Computed values

According to r2SCAN, 4H-SiC (P63mc) with Sb on 0.781% of the Si sites (3.8×10²⁰ cm⁻³) (periodic array of neutral dopants, site beside 4 C (hexagonal), at the undoped r2SCAN lattice, site symmetry 3m, no spin-orbit coupling) (remark: not checked against measurements; another form is close in energy, and other methods may prefer it) has a Fermi energy measured from the bottom of the conduction band of 0.210 eV.
According to CCSD(T)//ωB97X-D3(BJ), gaseous AuMe(CNMe) (name: methyl(methyl isocyanide)gold) (remark: not checked against measurements) has a vertical ionization energy of 8.63 eV, an adiabatic IP of 8.38 eV, an adiabatic EA of 0.08 eV and a vertical photodetachment energy of the anion of 1.01 eV.
According to PBE0-D3(BJ), the gas-phase reaction Hf(OMe)4(thf) → Hf(OMe)4 + THF (thf: tetrahydrofuran) has a reactant Hf-O distance to the leaving group of 2.396 Å, an overall Wiberg-Mayer bond order between the leaving ligand and the rest of the complex of 0.23, a k_rel (relaxed force constant) of the bond undergoing dissociation of 51 N/m, a sum of Bader atomic charges over the leaving ligand in the reactant of 0.03 e and an unrelaxed electronic dissociation energy of 92 kJ mol⁻¹.
At the HSE06 (relaxed in HSE06) level, oxygen vacancy (V_O) in low-density amorphous InGaZnO₄ (ρ = 4.75 g/cm³) (remark: a learned potential made the glass; not checked against measurements; the RPA puts such levels lower in energy) shows a sample-to-sample standard deviation of the ε(+2/0) charge transition level, each charge state at its most stable site of 0.05 eV.